When the initial uptake of bis(tert-butylimido)bis(dimethylamido)molybdenum with no inhibitor on amorphous WO$_3$ (a proxy for native W oxide) versus amorphous SiO$_2$ at OH surface densities of 4.1 and 4.1 nm⁻² respectively (partial pressure of the precursor: 10 Pa) is calculated with transition-state theory on optB88-vdW//r2SCAN+rVV10 (no better than guessing on published processes) (remark: r2SCAN+rVV10 missed its lab check on sticking probabilities; first steps on ideal surfaces, not a film's selectivity; one patch of a glass that a learned potential made; the slab has a lower form; this approach missed its lab check on selectivity; uptake on SiO2 may be too high; uptake on oxidised W may be too high), the log10 of the uptake rate on oxidised W over that on SiO2 (150 °C) is 0.0, the log10 of the uptake rate on oxidised W over that on SiO2 (250 °C) is 0.0 and the log10 of the uptake rate on oxidised W over that on SiO2 (350 °C) is 0.0.